GaSc3B2N6 [Cm] | PET-OMAD-S+D3(BJ) (machine-learned potential) | enthalpy of formation: -1.2 eV per atom